Computed values

- ReS₂Se₂W (P-6m2): rev-vdW-DF2 volume 19.0 Å³/atom
- Hg₂SSe (P-4m2): DFT (r2SCAN) volume 27.9 Å³/atom